Calculated properties

r²SCAN predicts that Na6Au2O (Fm-3m) has an absorption of a small sphere in water (400 to 700 nm) of 28 μm²/μm³ and an absorption of a small sphere in water (700 to 1350 nm) of 17 μm²/μm³. r²SCAN predicts that Pt₅Al₂Ge (Pbam) has an absorption of a small sphere in water (400 to 700 nm) of 15 μm²/μm³ and an absorption of a small sphere in water (700 to 1350 nm) of 4.7 μm²/μm³. r²SCAN gives BaCu₂Sn₂ (I4/mmm) an absorption of a small sphere in water (400 to 700 nm) of 19 μm²/μm³ and an absorption of a small sphere in water (700 to 1350 nm) of 9.5 μm²/μm³. r²SCAN predicts that ScMoCr₄ (F4̄3m) has an absorption of a small sphere in water (400 to 700 nm) of 7.8 μm²/μm³ and an absorption of a small sphere in water (700 to 1350 nm) of 2.1 μm²/μm³. r²SCAN predicts that Tl2Ag2F7 (Cmmm) has an absorption of a small sphere in water (400 to 700 nm) of 8.7 μm²/μm³ and an absorption of a small sphere in water (700 to 1350 nm) of 23 μm²/μm³. r²SCAN predicts that ScAg₆Si₂ (P4/mmm) has an absorption of a small sphere in water (400 to 700 nm) of 21 μm²/μm³ and an absorption of a small sphere in water (700 to 1350 nm) of 5.1 μm²/μm³. r²SCAN predicts that Heusler Pd₂MnSb (Fm3̄m) has an absorption of a small sphere in water (400 to 700 nm) of 17 μm²/μm³ and an absorption of a small sphere in water (700 to 1350 nm) of 8.5 μm²/μm³. r²SCAN predicts that Zr3NbC4 (R-3m) has an absorption of a small sphere in water (400 to 700 nm) of 12 μm²/μm³ and an absorption of a small sphere in water (700 to 1350 nm) of 8.7 μm²/μm³. r²SCAN predicts that KCuScS3 (P21/m) has an absorption of a small sphere in water (400 to 700 nm) of 6.4 μm²/μm³ and an absorption of a small sphere in water (700 to 1350 nm) of 9.9 μm²/μm³. r²SCAN predicts that BaNi₂In (Pmma) has an absorption of a small sphere in water (400 to 700 nm) of 23 μm²/μm³ and an absorption of a small sphere in water (700 to 1350 nm) of 7.0 μm²/μm³. r²SCAN gives VMoCoPt (Pmmm) an absorption of a small sphere in water (400 to 700 nm) of 8.6 μm²/μm³ and an absorption of a small sphere in water (700 to 1350 nm) of 3.1 μm²/μm³. r²SCAN predicts that SrAlGe (P-6m2) has an absorption of a small sphere in water (400 to 700 nm) of 14 μm²/μm³ and an absorption of a small sphere in water (700 to 1350 nm) of 11 μm²/μm³. r²SCAN predicts that Y₄RhAu₃ (P4/mmm) has an absorption of a small sphere in water (400 to 700 nm) of 29 μm²/μm³ and an absorption of a small sphere in water (700 to 1350 nm) of 6.5 μm²/μm³. r²SCAN predicts that ScPtGaSi (C2/m) has an absorption of a small sphere in water (400 to 700 nm) of 12 μm²/μm³ and an absorption of a small sphere in water (700 to 1350 nm) of 4.0 μm²/μm³. r2SCAN+rVV10 predicts that AgTeSe₃ (C2/m) has an absorption of a small sphere in water (400 to 700 nm) of 8.8 μm²/μm³ and an absorption of a small sphere in water (700 to 1350 nm) of 1.4 μm²/μm³. r2SCAN+rVV10 gives BaMgAs2 (Fmm2) an absorption of a small sphere in water (400 to 700 nm) of 7.8 μm²/μm³ and an absorption of a small sphere in water (700 to 1350 nm) of 3.7 μm²/μm³. r²SCAN gives Ce₂NiB₁₀ (Pbam) an absorption of a small sphere in water (400 to 700 nm) of 16 μm²/μm³ and an absorption of a small sphere in water (700 to 1350 nm) of 6.7 μm²/μm³. r²SCAN gives YPd₂GaSi (P4/nmm) an absorption of a small sphere in water (400 to 700 nm) of 30 μm²/μm³ and an absorption of a small sphere in water (700 to 1350 nm) of 5.5 μm²/μm³. r²SCAN gives Ta₃Nb₂Ir (Cmmm) an absorption of a small sphere in water (400 to 700 nm) of 12 μm²/μm³ and an absorption of a small sphere in water (700 to 1350 nm) of 3.6 μm²/μm³. r²SCAN predicts that Ta₃AsS₃ (P6₃/m) has an absorption of a small sphere in water (400 to 700 nm) of 14 μm²/μm³ and an absorption of a small sphere in water (700 to 1350 nm) of 6.8 μm²/μm³. r²SCAN predicts that LaPd₂Al₄Si (P4/nmm) has an absorption of a small sphere in water (400 to 700 nm) of 17 μm²/μm³ and an absorption of a small sphere in water (700 to 1350 nm) of 7.2 μm²/μm³. r²SCAN predicts that SrMg11Zn (C2/m) has an absorption of a small sphere in water (400 to 700 nm) of 8.8 μm²/μm³ and an absorption of a small sphere in water (700 to 1350 nm) of 2.2 μm²/μm³. r²SCAN gives MnNi4Zn3 (R-3m) an absorption of a small sphere in water (400 to 700 nm) of 20 μm²/μm³ and an absorption of a small sphere in water (700 to 1350 nm) of 6.5 μm²/μm³. r²SCAN gives Mg₄Pd₂CuAg (R3̄m) an absorption of a small sphere in water (400 to 700 nm) of 27 μm²/μm³ and an absorption of a small sphere in water (700 to 1350 nm) of 0.97 μm²/μm³. r²SCAN gives Ca₂Pd₃CuSn₄ (P4̄m2) an absorption of a small sphere in water (400 to 700 nm) of 34 μm²/μm³ and an absorption of a small sphere in water (700 to 1350 nm) of 4.5 μm²/μm³. r²SCAN gives Ba₂Zn₃Al₂ (C2/m) an absorption of a small sphere in water (400 to 700 nm) of 19 μm²/μm³ and an absorption of a small sphere in water (700 to 1350 nm) of 5.6 μm²/μm³. r²SCAN gives Sc₃RuC₄ (C2/m) an absorption of a small sphere in water (400 to 700 nm) of 13 μm²/μm³ and an absorption of a small sphere in water (700 to 1350 nm) of 4.7 μm²/μm³. r²SCAN gives Ta₂VC₂ (C2/m) an absorption of a small sphere in water (400 to 700 nm) of 13 μm²/μm³ and an absorption of a small sphere in water (700 to 1350 nm) of 5.2 μm²/μm³. r²SCAN gives Y₃Ni₄Sn₄ (Immm) an absorption of a small sphere in water (400 to 700 nm) of 21 μm²/μm³ and an absorption of a small sphere in water (700 to 1350 nm) of 8.0 μm²/μm³. r²SCAN predicts that SrAu₃Ga₃ (Pmmn) has an absorption of a small sphere in water (400 to 700 nm) of 19 μm²/μm³ and an absorption of a small sphere in water (700 to 1350 nm) of 3.5 μm²/μm³. r²SCAN predicts that YMg2Pd4In (R-3m) has an absorption of a small sphere in water (400 to 700 nm) of 26 μm²/μm³ and an absorption of a small sphere in water (700 to 1350 nm) of 4.7 μm²/μm³. r²SCAN gives CaAg₈Al₄ (I4/mmm) an absorption of a small sphere in water (400 to 700 nm) of 18 μm²/μm³ and an absorption of a small sphere in water (700 to 1350 nm) of 3.7 μm²/μm³.